{"compound": "MgCu2ZnO4", "space_group": "#47", "method": "DFT-LDA", "remark": "doubtful: the cell and its end members may not have kept one structure", "energy of mixing from Mg3ZnO4 and Cu3ZnO4 in the Pmmm structure [meV/atom]": -27.23}